Simulation summary

| formula | space group | functional | remark | computed VBM–CBM gap [eV] |
|---|---|---|---|---|
| Pr2ThS5 | Pnma | hybrid DFT (HSE06) | 4f levels left out | 2.22 |